{"compound": "Th3IrH4O4", "space_group": "P4/mmm", "method": "the RPA on the volume (on r²SCAN's orbitals)", "volume by the RPA [Å³ per atom]": 11.96}